Computed values

Compound  Symmetry  Case  Functional  Remark  Result
ordered Hf0.5Zr0.5O2  P-1  Cr_Hf center, ordered alloy  r2SCAN with HSE06 band edges  this method missed its lab check on levels  zero-phonon transition energy for electron capture by the q = 0 defect 3.51 eV; lattice reorganization energy λ (e⁻ capture, initial q = 0) 1.09 eV; mean phonon energy of the q → q − 1 electron-capture transition with q = 0 75 meV; lower-bound Huang-Rhys factor for capture of an electron by the defect with charge 0 14.6; classical electron capture barrier for charge state 0 1.33 eV; luminescence band width at 300 K for capture of an electron by the defect with charge 0 0.71 eV
GaAl7N8  Cm  Be on Al's site, an ordered alloy, on the 4b site with 4 N neighbours at a mean 1.89 Å  DD-RSH-CAM  this method missed its lab check on levels  zero-phonon transition energy for electron capture by the q = 0 defect 4.32 eV; lattice reorganization energy λ (e⁻ capture, initial q = 0) 1.25 eV; mean phonon energy of the q → q − 1 electron-capture transition with q = 0 64 meV; lower-bound Huang-Rhys factor for capture of an electron by the defect with charge 0 19.6; classical electron capture barrier for charge state 0 1.88 eV; emission maximum assuming radiative electron capture by a center of charge 0 3.07 eV